Ir3Ni [Pm-3m] / HSE12s (remark: doubtful) / K0: 346 GPa
HfZrN2 [Pmmn], lattice parameters set to ZrTiN2 values / r²SCAN / average nearest-neighbor distance: 2.187 Å / avg. NN distance at the Hf site (6 neighbors): 2.193 Å